DFT results

| compound | space group | functional | remark | result |
|---|---|---|---|---|
| Y$_3$Au$_4$Ga$_7$ intermetallic | #12 | r²SCAN | - | E$_{form}$ -0.7 eV per atom |
| ZrRhZn intermetallic | #63 | r²SCAN | - | DOS at E$_F$ 0.47 per eV per atom |
| erbium sesquisulfide | #62 | r²SCAN shifted to the HSE06 gap | 4f levels left out | calculated excess of the optical onset over the energy gap 0.71 eV; E$_{onset}$ (direct absorption, α = 10/μm) 2.87 eV; direct absorption coefficient at 589 nm 1.1 per μm; ideal solar cell efficiency for a 0.5 μm thick absorber with direct absorption only 13.8 % |
| calcium lanthanum sulfide (Ca$_4$LaS$_5$) | #139 | r²SCAN | - | σ$_{abs}$/V for a small spherical nanoparticle in water at λ = 400–700 nm 3.0 μm²/μm³; σ$_{abs}$/V for a small spherical nanoparticle in water at λ = 700–1350 nm 19 μm²/μm³ |
| calcium iron silicide (Ca$_2$FeSi$_2$) | #12 | r²SCAN | - | stiffness coefficient c$_{46}$ 5.0 GPa |
| yttrium aluminum germanide (Y$_3$Al$_2$Ge$_4$) | #12 | r²SCAN | - | real part of the dielectric constant at a wavelength of 633 nm 12; imaginary part of the dielectric function at 633 nm 20 |
| zirconium aluminum sulfide (Zr$_6$AlS$_2$) | #58 | r²SCAN | - | ρ × λ (worst axis) 69.0 ×10⁻¹⁶ Ω m² |
| Cu$_3$Al intermetallic | #139 | r²SCAN | - | N_3d(E$_F$) of Cu in states/(eV·Cu atom) 0.090; N_3p(E$_F$) of Al in states/(eV·Al atom) 0.44 |
| C$_{10}$H$_8$N$_2$OS$_2$ | #2 | r²SCAN+rVV10 | - | hole mass m$_h$ at 11° off the b-axis 12 m_e; hole effective mass at 17° from [1$\bar{1}$$\bar{1}$] 48 m_e |
| ordered HgTe$_{0.25}$Se$_{0.25}$S$_{0.5}$ | #121 | r²SCAN+rVV10 | - | size of the S NMR quadrupolar coupling C$_Q$ 4.23 MHz; highest-frequency S NQR line 2.11 MHz |
| lanthanum gold germanide (LaAuGe) | #187 | r²SCAN | - | N_5d(E$_F$) of La in states/(eV·La atom) 0.98; N_4f(E$_F$) of La in states/(eV·La atom) 0.077; N_5d(E$_F$) of Au in states/(eV·Au atom) 0.060; N_4s(E$_F$) of Ge in states/(eV·Ge atom) 0.008; N_4p(E$_F$) of Ge in states/(eV·Ge atom) 0.36 |
| C$_5$H$_8$F$_4$N$_2$O | #15 | HSE | - | calculated energy band gap 6.4 eV |